Computed values

AM05 run on rhombohedral barium bismuth oxide (space group R3̄, #148), (101̄0) slab, 5.3-Å-thick slab finished: calculated band gap = 0.00 eV
HSE06 run on CuPt₂Hf, thin (100)-oriented layer, ~8 Å thick ({110} of the parent tetragonal lattice), outermost Cu replaced by Ag finished: calculated band gap = 0.00 eV
HISS run on tetragonal Au₂Ho (space group I4/mmm, #139), (001) slab, 4.5-Å-thick slab finished: calculated band gap = 0.00 eV
PBEsol run on Nb4WSi3 (space group I4/mcm), (101) surface, 11.2 Å film finished: calculated band gap = 0.00 eV
GW (G0W0 from r2SCAN) run on SbS2 (space group C2/m), sheet, 2 layers finished: calculated band gap = 2.33 eV
r2SCAN+D4 run on tetragonal LiCl (lithium chloride) (space group P4₂/mnm, #136), (100) slab, 13.1-Å-thick slab finished: calculated band gap = 6.55 eV; vs measured: bulk LiCl (NaCl structure, Fm-3m): band gap 9.5 eV (approximate value)
HISS run on rhombohedral SnLiBr₃ (space group R3c, #161), (112̄0) slab, 3.6-Å-thick slab finished: calculated band gap = 4.59 eV
HSEsol run on orthorhombic AlTi₃O (space group Cmcm, #63), (110) slab, 8.7-Å-thick slab finished: calculated band gap = 0.00 eV